TaV2 Laves phase (Fd-3m, no. 227) | PBEsol | spin moment at the Ta site 0.00 μB | spin moment at the V site 0.00 μB